Simulation summary

Within HSE06 hybrid DFT, a neutral Si-on-Ge antisite in SrRhGe2Si [I4mm] (25-atom cell) is found to have a density of states within about 0.4 eV of the Fermi level of 0.312 states/eV per atom.
Within rVV10, niobium replacing tantalum (site 2 of 2) in 6R-TaS2 (1 in 8) is found to have a density of states within about 0.4 eV of the Fermi level of 0.532 states/eV per atom.
A neutral hydrogen interstitial in monoclinic ScZr4 [C2/m] (30-atom cell) was studied in r²SCAN+SOC, where its density of states within about 0.4 eV of the Fermi level equals 1.336 states/eV per atom.
Zr18Mo6PdRh11 [P-31m] was studied in HSE03, where its density of states within about 0.4 eV of the Fermi level equals 0.471 states/eV per atom.